Computed values

HSE06 predicts that Si interstitial within a freestanding 2H-MoTe2 monolayer (remark: the defect holds the carrier little better than the perfect sheet does; a charge is only barely stable; such values missed their lab check) has an E(0/-) - E_VBM of 1.53 eV, an E_CBM - E(0/-) of 0.04 eV and a charge-state transition energy E(0/-1) on the absolute vacuum scale of -3.68 eV.
r²SCAN+rVV10 predicts that cluster of 5 Cu atoms on Pt(111) (unreacted with the surface) (remark: this method missed its lab check; the program warned about an electronic state) has an energy of the heaped or upright form less the flat-lying form of 0.91 eV.